{"compound": "Ca2Ge", "space_group": "Fm-3m", "system": "(001) plane strained biaxially by -1.5%", "method": "DFT-PBEsol", "calculated smallest valence-to-conduction band gap at the same k-point [eV]": 0.383}
{"compound": "Mg2BeP2", "space_group": "P3m1", "method": "DFT-HSE06", "calculated smallest valence-to-conduction band gap at the same k-point [eV]": 2.787}
{"compound": "MgZn4Se5", "space_group": "I-4m2", "system": "(001) plane strained biaxially by -1.5%", "method": "HISS", "calculated smallest valence-to-conduction band gap at the same k-point [eV]": 3.071}
{"compound": "MgCd3Se4", "space_group": "P3m1", "method": "GW (G0W0 from r²SCAN)", "calculated smallest valence-to-conduction band gap at the same k-point [eV]": 2.050}